Calculated properties

Q: What does hybrid DFT (HSE06) give for a Cr_{i} center in 1T-HfS2 in #164 (remark: this charge state isn't settled)?
A: The r_min(Cr–S), charge state q = +1 is 2.55 Å.